Calculated properties

At the TASK level, an O vacancy near the interface of SiO2 on GaN(1-100) (0.7 Å into the amorphous SiO2 from interface 1, at a site bonded to 1 Ga + 1 Si) (remark: one site in one model; shallow levels aren't counted) shows a charge state with minimum formation energy at the GaN VBM of 1 e and a stable defect charge state at EF = EC of GaN of 0.00 e.
At the TASK level, V_N + H near the Al₂O₃/GaN(0001) interface (4.1 Å into the GaN from interface 1, the Ga face, (0001), of GaN against Al2O3) (remark: one site in one model; shallow levels aren't counted; the passivant doesn't stay bonded at the defect) shows a charge state with minimum formation energy at the GaN VBM of 2 e and a stable defect charge state at EF = EC of GaN of 0.00 e.
At the HISS level, V_N defect in the interface region of Si₃N₄ on GaN(11̄00) (3.4 Å into the GaN from interface 2, at a site bonded to 4 Ga) (remark: one site in one model; shallow levels aren't counted) shows a charge state with minimum formation energy at the GaN VBM of 1 e and a stable defect charge state at EF = EC of GaN of -1 e.